Simulation summary

scheelite YNbO₄, (001) in-plane biaxial strain of -2% | HSE06 | E_onset (α = 10 μm⁻¹): 5.955 eV | reflectivity R(λ = 589 nm): 12.81 % | n at 589 nm: 2.115 | imaginary part of the refractive index at 589 nm: 0.000 | n at 193 nm: 3.016 | imaginary part of the refractive index at 193 nm: 0.710
triclinic C₁₆H₈F₆O₆S₂ (space group P1̄, triclinic), under an applied pressure of 1 GPa | r²SCAN+rVV10 (remark: doubtful) | reciprocal of the direction-averaged inverse hole effective mass: 2.810 m_0
rhombohedral Ge₅Si₈C (space group R3m, rhombohedral), -3% equibiaxial strain in (0001), other strain components zero | MACE-MPA-0 (machine-learned potential) | strain-induced change in total energy: 24.57 meV atom⁻¹ | direction-averaged in-plane stress σip (positive for tension): -6.983 GPa
CO2 (space group R-3c), at 1 GPa | LMBJ | conduction-band effective mass: 3.29 m_0